{"compound": "MgPbAsP", "space_group": "I2₁2₁2₁, no. 24", "method": "r²SCAN+D3(BJ)", "hole mass (harmonic mean over directions) [m_e]": 0.141}
{"compound": "palladium lead fluoride PdPbF₆", "space_group": "R-3m, no. 166", "method": "r2SCAN", "remark": "doubtful", "hole mass (harmonic mean over directions) [m_e]": 2.331}
{"compound": "AgNaSn2F6", "space_group": "R3", "method": "r2SCAN", "hole mass (harmonic mean over directions) [m_e]": 2.388}
{"compound": "Au₂InScSe₃S", "space_group": "P1, no. 1", "method": "PBEsol", "remark": "doubtful", "hole mass (harmonic mean over directions) [m_e]": 0.716}
{"compound": "lutetium palladium zinc oxide Lu₂PdZnO₆", "space_group": "R-3, no. 148", "method": "PBEsol", "hole mass (harmonic mean over directions) [m_e]": 1.589, "shear modulus (Hill average) [GPa]": 46.41, "Young's modulus (Hill average) [GPa]": 123.9, "elastic constant C11 [GPa]": 255.1, "elastic constant C12 [GPa]": 142.7, "elastic constant C13 [GPa]": 80.90}
{"compound": "lithium lutetium scandium sulfide Li₃Lu₂ScS₆", "space_group": "P-31m, no. 162", "method": "TASK", "hole mass (harmonic mean over directions) [m_e]": 0.545}
{"compound": "ordered Ga₀.₅Al₀.₂₅In₀.₂₅As₀.₇₅Sb₀.₂₅", "space_group": "Cm, no. 8", "method": "AK13", "hole mass (harmonic mean over directions) [m_e]": 0.181}
{"compound": "lithium lanthanum telluride LiLaTe₂", "space_group": "R-3m, no. 166", "method": "r2SCAN", "hole mass (harmonic mean over directions) [m_e]": 0.697}
{"compound": "ordered Mg₀.₅Zn₀.₅SiP₂", "space_group": "Cm, no. 8", "method": "r2SCAN", "remark": "doubtful", "hole mass (harmonic mean over directions) [m_e]": 0.557}
{"compound": "CdAl4As4Te", "space_group": "R3m", "method": "LDA", "hole mass (harmonic mean over directions) [m_e]": 0.306}
{"compound": "NaK2P", "space_group": "Fm-3m", "method": "PBEsol", "remark": "doubtful: the gap is so narrow that the bands may be inverted", "hole mass (harmonic mean over directions) [m_e]": 2.594}
{"compound": "BaCdSe₂O₆", "space_group": "R-3, no. 148", "method": "rev-vdW-DF2", "hole mass (harmonic mean over directions) [m_e]": 2.898}
{"compound": "ordered Mg₀.₂₅Cd₀.₂₅Zn₀.₅Te", "space_group": "P3m1, no. 156", "method": "PBEsol", "hole mass (harmonic mean over directions) [m_e]": 0.255, "shear modulus (Hill average) [GPa]": 16.43, "Young's modulus (Hill average) [GPa]": 43.73, "elastic constant C11 [GPa]": 65.39, "elastic constant C12 [GPa]": 32.79}
{"compound": "Sr2Sb2O2S3", "space_group": "C2/m", "method": "BEEF-vdW", "hole mass (harmonic mean over directions) [m_e]": 0.579, "shear modulus (Hill average) [GPa]": 19.52, "Young's modulus (Hill average) [GPa]": 50.88, "Poisson's ratio (Hill average)": 0.303, "longitudinal speed of sound in a polycrystal [km/s]": 3.952}
{"compound": "Na₃Bi₂SbTe₆", "space_group": "C2/m, no. 12", "method": "TASK", "remark": "doubtful", "hole mass (harmonic mean over directions) [m_e]": 0.942}
{"compound": "Pb2AlTaO6", "space_group": "Fm-3m", "method": "r2SCAN", "hole mass (harmonic mean over directions) [m_e]": 0.464}
{"compound": "LuScO₂S", "space_group": "P4mm, no. 99", "method": "r2SCAN", "remark": "doubtful", "hole mass (harmonic mean over directions) [m_e]": 1.024}
{"compound": "lutetium chromium oxide Lu₂CrO₆", "space_group": "I-42m, no. 121", "method": "rev-vdW-DF2+U", "hole mass (harmonic mean over directions) [m_e]": 2.160}
{"compound": "Na₄GaI₃Cl₂", "space_group": "Cm, no. 8", "method": "r2SCAN", "hole mass (harmonic mean over directions) [m_e]": 2.272, "highest zone-centre vibration of the computed cell [cm⁻¹]": 173.8, "energy of mixing from Na4GaI5 and Na4GaCl5 in the C2/m structure [meV/atom]": 27.49}
{"compound": "Li₂SiTeO₆", "space_group": "R3, no. 146", "method": "r²SCAN+rVV10", "hole mass (harmonic mean over directions) [m_e]": 2.952}
{"compound": "lead strontium sulfide Pb₂SrS₃", "space_group": "Immm, no. 71", "method": "SOGGA11", "hole mass (harmonic mean over directions) [m_e]": 0.260, "shear modulus (Hill average) [GPa]": 27.99, "Young's modulus (Hill average) [GPa]": 70.93, "Poisson's ratio (Hill average)": 0.267, "longitudinal speed of sound in a polycrystal [km/s]": 3.773}
{"compound": "GaBP2", "space_group": "P-4m2", "method": "PBEsol", "remark": "doubtful: the gap is so narrow that the bands may be inverted", "hole mass (harmonic mean over directions) [m_e]": 0.238}
{"compound": "Pb₂ClF₅", "space_group": "I4mm, no. 107", "method": "HISS", "hole mass (harmonic mean over directions) [m_e]": 0.736}
{"compound": "CsRbSn2O3", "space_group": "R-3m", "method": "PBEsol", "hole mass (harmonic mean over directions) [m_e]": 0.208, "shear modulus (Hill average) [GPa]": 19.64, "Young's modulus (Hill average) [GPa]": 46.46, "elastic constant C11 [GPa]": 77.04, "elastic constant C12 [GPa]": 21.46}
{"compound": "mercury tungsten oxide HgWO₄", "space_group": "I4₁/a, no. 88", "method": "N12", "remark": "doubtful", "hole mass (harmonic mean over directions) [m_e]": 2.574}
{"compound": "calcium magnesium telluride Ca₃MgTe₄", "space_group": "Pm-3m, no. 221", "method": "r2SCAN", "hole mass (harmonic mean over directions) [m_e]": 0.307, "shear modulus (Hill average) [GPa]": 27.02, "Young's modulus (Hill average) [GPa]": 66.64, "highest zone-centre vibration of the computed cell [cm⁻¹]": 183.6, "energy of mixing from CaTe and MgTe in the Fm-3m structure [meV/atom]": 37.93, "Poisson's ratio (Hill average)": 0.233}
{"compound": "rhodium scandium aluminum sulfide RhSc₂AlS₆", "space_group": "R-3, no. 148", "method": "HSE06", "hole mass (harmonic mean over directions) [m_e]": 0.665, "energy of mixing from RhAl3S6 and RhSc3S6 in the R-3 structure [meV/atom]": 38.77}
{"compound": "Sc2Al3N5", "space_group": "Imm2", "method": "r2SCAN", "remark": "doubtful", "hole mass (harmonic mean over directions) [m_e]": 4.388}
{"compound": "NiCr2SnO6", "space_group": "R3", "method": "HISS", "hole mass (harmonic mean over directions) [m_e]": 3.028, "largest spin moment on one atom [μB]": 2.640}
{"compound": "Nb₄Co₄Ga₂BiSb", "space_group": "I-4, no. 82", "method": "PBEsol", "hole mass (harmonic mean over directions) [m_e]": 0.564, "shear modulus (Hill average) [GPa]": 86.77, "Young's modulus (Hill average) [GPa]": 223.2, "highest zone-centre vibration of the computed cell [cm⁻¹]": 292.4, "energy of mixing from Nb2Co2GaSb and Nb2Co2GaBi in the I-42d structure [meV/atom]": 1.777, "Poisson's ratio (Hill average)": 0.286}
{"compound": "barium lead vanadium oxide BaPb₂V₆O₁₈", "space_group": "C2, no. 5", "method": "PBEsol", "hole mass (harmonic mean over directions) [m_e]": 3.868, "shear modulus (Hill average) [GPa]": 20.60, "Young's modulus (Hill average) [GPa]": 54.19, "highest zone-centre vibration of the computed cell [cm⁻¹]": 964.9, "Poisson's ratio (Hill average)": 0.316, "longitudinal speed of sound in a polycrystal [km/s]": 4.024}
{"compound": "calcium zinc bromide CaZnBr₂", "space_group": "R-3m, no. 166", "method": "r²SCAN+rVV10+SOC", "hole mass (harmonic mean over directions) [m_e]": 1.399}